Computed values

Compound, System, Method, Remark, Result
amorphous InGaZnO4 (cooled at 3 K/ps), "Ga atom (neighbours O at 1.87, 1.90, 1.96, 1.96 and 2.02 Å; nearest metal In at 2.95 Å; 4.26 Å from the defect) at interstitial H (charge 0; as H on metal; nearest metals Zn at 1.8 Å, Ga at 2.7 Å, Zn at 2.8 Å, Ga at 3.1 Å and Ga at 3.2 Å)", LAK on r2SCAN geometries, a learned potential made the glass; this form is never the stable one in HSE06, s-channel spin population in the atom's projector augmented-wave sphere 0.000 electrons; spin-up minus spin-down p occupancy of the atom's PAW sphere 0.002 electrons; d-projected spin population within the atomic PAW sphere 0.002 electrons
CH2 adsorbed on α-quartz SiO2(0001) with 9.7 geminal silanols per nm², "coverage 0.70 per nm², intact", r2SCAN+rVV10, "at best metastable, as a reacted form is lower in r2SCAN+rVV10", net atoms-in-molecules (Bader) charge on the adsorbate -0.14 e; shift in the local vacuum level above the surface upon adsorption -0.11 eV; magnitude of the net Hirshfeld spin moment on the adsorbate 0.00 Bohr magnetons